{"compound": "InGaSb2", "space_group": "P3m1", "system": "(11-20) surface, 4.5 Å film", "method": "HSEsol", "E_vac − E_VBM [eV]": 5.51}
{"compound": "MgO", "space_group": "Fm-3m", "system": "neutral Mg vacancy, 32-atom cell", "method": "r2SCAN+D4", "calculated widest DOS gap near the Fermi level E_F [eV]": 5.820, "calculated electronic gap between occupied and empty levels [eV]": 0.000, "experimental value": "undoped MgO (Fm-3m): band gap 7.7 eV (direct, optical)"}